Formula, Symmetry, Theory, Result
Y5In2Ge, "I4/mcm, No. 140", r2SCAN, DOS(E_F) 0.76 per eV per atom
barium hexafluorotitanate (BaTiF6), "Fm-3m, No. 225", r2SCAN, shear modulus G 14.9 GPa; Young modulus 40.2 GPa; lateral contraction ratio ν 0.35; D_calc 2.78 g/cm^3; bulk modulus B 44.3 GPa; universal anisotropic index 13